Calculated properties

1. amorphous Al2O3 with a surface OH density of 7.2 nm⁻², C atom (bonded to 2 H, C and Si) of intact adsorbed (3-aminopropyl)triethoxysilane, θ = 0.45 nm⁻²: r²SCAN ΔSCF on r²SCAN+rVV10 geometries (remark: its lab check passed, but had no case like this; one small patch, and a learned potential made the glass; the surface is metastable, as it has a lower form) core-level C 1s binding energy (from the vacuum level of the adsorbate-free surface, calibrated to one measured line) 289.52 eV